Simulation summary

Calculations on N on Ge's site in diamond-cubic Ge (Fd-3m) (charge -1) with DFT-r2SCAN (remark: sensitive to a small gap between the defect's levels) yield a stretching force constant between N and Ge (the 4 nearest Ge) of 1.9 eV/Å².